Calculated properties

GaNi2Fe4Mn (Amm2); DFT (PBEsol) (remark: doubtful); average nearest-neighbor distance around Ni (CN = 12) 2.496 Å
Pt3Ni3Co4 (Cmmm); r2SCAN meta-GGA; average nearest-neighbor distance around Ni (CN = 12) 2.599 Å
MnCo2Ni2Pt3 (Cm); r2SCAN meta-GGA; average nearest-neighbor distance around Ni (CN = 12) 2.636 Å; average nearest-neighbor distance around Pt (CN = 12) 2.655 Å
BiAgPd3Ni3 (Amm2); r2SCAN meta-GGA; average nearest-neighbor distance around Ni (CN = 12) 2.744 Å
In2Ni5Cu (Amm2); r2SCAN meta-GGA; average nearest-neighbor distance around Ni (CN = 12) 2.619 Å
NiCo5PtFe2 (Cm); DFT (PBEsol); average nearest-neighbor distance around Ni (CN = 12) 2.477 Å; average nearest-neighbor distance around Co (CN = 12) 2.505 Å
V2Co3Ni (C2); r2SCAN meta-GGA (remark: doubtful); average nearest-neighbor distance around Ni (CN = 12) 2.519 Å; average nearest-neighbor distance around Co (CN = 12) 2.523 Å